Simulation summary

| formula | space group | case | functional | remark | result |
|---|---|---|---|---|---|
| KNaGe2As2 | P3m1 | (11-20) surface, 3.8 Å film | HSE06 | - | calculated min. direct gap 1.556 eV |
| MgZrO3 | R3c | - | SG4 | - | mean atomic volume 11.4 Å3/atom |
| Mg2YCu2Ge2 (magnesium yttrium copper germanide) | R-3m | antimony-on-germanium substitution (Sb_Ge), 1 in 8 | HSE06 | doubtful: it includes the strain energy of another functional's geometry | ΔE_sub 0.39 eV |
| InGa3Al4As8 (indium gallium aluminum arsenide) | Pm | - | MN12-SX | - | calculated largest spacing between adjacent energy levels near the Fermi level 1.588 eV; calculated energy of the lowest unoccupied state relative to the highest occupied state 1.588 eV |
| In3Ga5P7As | Pmm2 | lead-on-gallium substitution (Pb_Ga) (site 4 of 5), 1 in 10 | WC | doubtful: it includes the strain energy of another functional's geometry | ΔE_sub 1.80 eV |
| YRh3P (yttrium rhodium phosphide) | I4mm | (100)-oriented surface, 5.9 Å film | HSE06 | - | DOS within ~0.2 eV of EF 0.309 states/eV per atom |
| Sc4P3S | Cmmm | - | r²SCAN | - | unit-cell edge length a 7.489 Å; length of lattice vector b 10.58 Å; length of lattice vector c 3.741 Å; crystal density 3.416 g cm⁻³; ⟨dNN⟩ 2.632 Å; mean separation ⟨d⟩ between phosphorus and its 6 closest neighbors 2.637 Å |
| Cd3Zn3Te2S2Se2 | Cm | - | Stillinger-Weber (force field) | - | Voigt–Reuss–Hill shear modulus 30.88 GPa; E_Hill 79.79 GPa; maximum zone-centre phonon frequency ω_max of the modelled cell 417.8 cm-1; ΔH_mix relative to Cd3Zn3S4Se2 (Cm) and Cd3Zn3Te4Se2 (Cm) 19.72 meV per atom; Hill-averaged Poisson ratio 0.292; longitudinal sound velocity vl (polycrystalline) 4.421 km s⁻¹ |